DFT results

mBEEF predicts that ScZrTiNbC4 [Imma] (remark: doubtful: it includes the strain energy of another functional's geometry) has an energy of mixing from ScZr2NbC4 and ScTi2NbC4 in the Imma structure of 38.88 meV/atom.
HSE12s+SOC predicts that ordered ScZr1.5Ti0.5NbC4 [C2/m, no. 12] (remark: doubtful: it includes the strain energy of another functional's geometry) has an energy of mixing from ScZr2NbC4 and ScTi2NbC4 in the Imma structure of 18.57 meV/atom.